According to r2SCAN, A15 Mo3Pt (Pm-3n) has a crystallographic density D_x of 12.91 g/cc, an average nearest-neighbor distance of 2.569 Å, a lattice parameter along the a axis of 4.990 Å and a mean bond length between the Mo site and its 14 nearest neighbours of 2.900 Å. In experiments on it, a = 4.989 Å (A15).
According to LDA, MoSi2-type Au2Al has a lowest optical-branch frequency at the BZ center (negative for an imaginary mode) of 103.4 1/cm.